Calculated properties

Mn2PdPtTe8 (C2/m, monoclinic) was studied in GGA-PBEsol, where its net moment equals 0.40 μB/atom.
Cr2W3(101) surface (P4/mmm, tetragonal) (11.9 Å thick) was studied in GGA-PBEsol, where its net moment equals 0.18 μB/atom.
Co2Ge2NiPd(11-20) surface (P3m1, trigonal) (6.0 Å thick) was studied in HSE06 hybrid DFT, where its net moment equals 0.58 μB/atom.
CaMg6Gd (P-6m2) was studied in PBEsol+SOC, where its net moment equals 0.98 μB/atom.